According to LDA, the (100) surface plane of tetragonal magnesium zinc oxide (MgZnO2) (P4/nmm) (9.0 Å film) (remark: doubtful: it includes the strain energy of another functional's geometry) has a surface energy σ of 2.2 J m-2. According to PBEsol, the (10-10) surface of La3Bi2Se (P-3m1) (7.8 Å film) has a surface energy σ of 1.2 J m-2. According to PBEsol, the (100) surface plane of tetragonal erbium cobalt silicide (ErCo2Si2) (I4/mmm) (3.8 Å film) has a surface energy σ of 2.2 J m-2. At the HISS+SOC level, the (001) surface of Nb2O3 (C2/c) (9.2 Å film) (remark: doubtful: it includes the strain energy of another functional's geometry) shows a surface energy σ of 1.9 J m-2. At the HSE12s level, the (100) surface of TaWN (P4/nmm) (6.1 Å film) (remark: doubtful: it includes the strain energy of another functional's geometry) shows a surface energy σ of 3.8 J m-2. At the SevenNet-0 (machine-learned potential) level, the (110) surface plane of tetragonal Zr5NiZn4 intermetallic (P4/mmm) (9.2 Å film) shows a surface energy σ of 1.4 J m-2. At the r2SCAN level, the (010) surface plane of monoclinic LaCoAl intermetallic (C2/m) (4.4 Å film) shows a surface energy σ of 1.2 J m-2. At the LDA level, the (010) surface of TiTaNi2Si2 (Amm2) (5.9 Å film) (remark: doubtful: it includes the strain energy of another functional's geometry) shows a surface energy σ of 2.4 J m-2. At the r²SCAN+SOC level, the (001) surface plane of tetragonal strontium iridium nitride (Sr2IrN2) (I4/mmm) (6.2 Å film) shows a surface energy σ of 0.8 J m-2. According to PBEsol, the (101) surface of RhCo4 (I4/mmm) (10.1 Å film) has a surface energy σ of 2.7 J m-2. At the HSE06 level, the (100) surface of Cu2SiTe3 (Imm2) (8.4 Å film) (remark: doubtful: it includes the strain energy of another functional's geometry) shows a surface energy σ of 0.3 J m-2. At the AM05 level, the (010) surface plane of orthorhombic Ti2Cu3Al intermetallic (Cmmm) (12.7 Å film) (remark: doubtful: it includes the strain energy of another functional's geometry) shows a surface energy σ of 2.3 J m-2. According to r²SCAN+rVV10, orthorhombic Pb4SnSe2Te3(010) (Imm2) (9.5 Å film) (remark: doubtful: it includes the strain energy of another functional's geometry) has a surface energy σ of 0.3 J m-2. According to SevenNet-l3i5 (machine-learned potential), the (10-10) surface plane of trigonal lithium praseodymium antimonide (Li3PrSb2) (P-3m1) (7.9 Å film) has a surface energy σ of 0.8 J m-2. According to HISS, tetragonal In2Ga2BAs5(100) (I-4m2) (4.0 Å film) (remark: doubtful: it includes the strain energy of another functional's geometry) has a surface energy σ of 0.5 J m-2. At the vdW-DF2 level, the (100) surface plane of monoclinic vanadium aluminum oxide (VAlO3) (P2_1/m) (4.9 Å film) (remark: not the ground state; doubtful: it includes the strain energy of another functional's geometry) shows a surface energy σ of 1.4 J m-2. According to r²SCAN+rVV10, the (100) surface plane of orthorhombic mercury zinc telluride (HgZnTe2) (Pna2_1) (7.7 Å film) has a surface energy σ of 0.3 J m-2. At the SevenNet-0 (machine-learned potential) level, monoclinic SrCF(010) (C2/m) (8.1 Å film) shows a surface energy σ of 0.5 J m-2. According to PET-OMat-S (machine-learned potential), the (10-10) surface of MgLa3Al2 (P-3m1) (9.3 Å film) has a surface energy σ of 0.8 J m-2. According to HISS, the (10-10) surface plane of hexagonal Mg3Ir2RhIn3 intermetallic (P-62m) (13.2 Å film) (remark: doubtful: it includes the strain energy of another functional's geometry) has a surface energy σ of 1.4 J m-2. At the AM05 level, the (001) surface of V3Zn2N (P4132) (8.1 Å film) (remark: doubtful: it includes the strain energy of another functional's geometry) shows a surface energy σ of 3.4 J m-2. According to PET-MAD-S 1.6 (machine-learned potential), the (100) surface plane of orthorhombic La2Ir2Cu intermetallic (Immm) (6.4 Å film) has a surface energy σ of 1.3 J m-2. At the vdW-DF3-opt2 level, the (110) surface plane of tetragonal gallium aluminum nitride (GaAl4N5) (I4/m) (13.7 Å film) (remark: doubtful: it includes the strain energy of another functional's geometry) shows a surface energy σ of 2.5 J m-2. At the r2SCAN level, the (11-20) surface plane of hexagonal sodium oxide (NaO) (P6_3/mmc) (5.5 Å film) shows a surface energy σ of 0.9 J m-2. At the PET-OMat-S (machine-learned potential) level, the (100) surface of CaCo2Si2 (I4/mmm) (5.8 Å film) shows a surface energy σ of 1.7 J m-2. At the HSE06 level, the (001) surface plane of cubic cobalt copper selenide (Co4CuSe8) (F-43m) (9.8 Å film) (remark: doubtful: it includes the strain energy of another functional's geometry) shows a surface energy σ of 0.5 J m-2. At the PET-OMat-S (machine-learned potential) level, the (100) surface plane of tetragonal Rh3Ni intermetallic (I4/mmm) (5.6 Å film) shows a surface energy σ of 2.3 J m-2. According to vdW-DF2, orthorhombic Si2CSn(100) (Fmm2) (12.8 Å film) (remark: doubtful: it includes the strain energy of another functional's geometry) has a surface energy σ of 0.8 J m-2. At the EAM (force field) level, the (100) surface plane of tetragonal Pt8Ag intermetallic (I4/mmm) (15.1 Å film) shows a surface energy σ of 1.9 J m-2. According to PBEsol, the (001) surface plane of monoclinic niobium vanadium carbide (Nb2VC2) (C2/m) (5.5 Å film) has a surface energy σ of 2.8 J m-2. At the r²SCAN+rVV10 level, the (0001) surface plane of trigonal NiCu2 intermetallic (P-3m1) (12.2 Å film) shows a surface energy σ of 2.0 J m-2. At the HSE06 level, hexagonal perovskite BaNiO3(11-20) (5.6 Å film) shows a surface energy σ of 0.9 J m-2.